First-principles data

- NaAg2BiBrCl5 (space group P1): r2SCAN average distance d_avg from Cl to the 4 nearest atoms 2.789 angstrom
- Li6Br2ICl3 (space group P1): r2SCAN average distance d_avg from Cl to the 4 nearest atoms 2.399 angstrom
- Sr2TlInBr5Cl (space group P1): r2SCAN average distance d_avg from Cl to the 4 nearest atoms 3.107 angstrom